DFT results

SrAg$_2$GaSn (space group Imm2, #44) was studied in DFT-r2SCAN, where its elastic modulus c$_{44}$ equals 23.4 GPa, its elastic modulus c$_{55}$ equals 24.0 GPa and its elastic modulus c$_{66}$ equals 17.4 GPa.